1. LiOH (P4/nmm), +2% biaxial strain in the (001) plane: r2SCAN computed band gap 4.85 eV
2. TiSiC2 (Cm), at 1.5 GPa: HSE06+D3(BJ) computed band gap 1.70 eV
3. SnSiGe₂ (P6₃mc, hexagonal): r2SCAN computed band gap 0.00 eV
4. rock-salt SnSe (Fm-3m), -2.4% biaxial strain in the (110) plane: rSCAN computed band gap 0.00 eV [measured: unstrained SnSe (B29, Pnma): band gap = 0.88 eV]
5. MgCd₂ZnTe₄ (Pm, monoclinic), 4.5 GPa: PBE0@PBE computed band gap 2.77 eV
6. perovskite CsCaCl₃, (110)-plane biaxial strain: -3%: GW (G₀W₀@PBE) computed band gap 8.17 eV
7. MnNiP (P-62m), -3.6% biaxial strain in the (0001) plane: LDA computed band gap 0.00 eV
8. GaTe, 2D slab: HSE06@PBE computed band gap 2.02 eV
9. Sr₂ZrHfO₆ (Fm-3m, cubic): PBE computed band gap 3.51 eV
10. MgAl (P-6m2, hexagonal): PBE computed band gap 0.00 eV [measured: MgAl (phase not stated): band gap = 0 eV (metallic, no gap)]
11. GeSb₂Te₄ (R3m, rhombohedral): HSE06 computed band gap 0.41 eV
12. HgZnTe2 (P3m1): rev-vdW-DF2 computed band gap 0.00 eV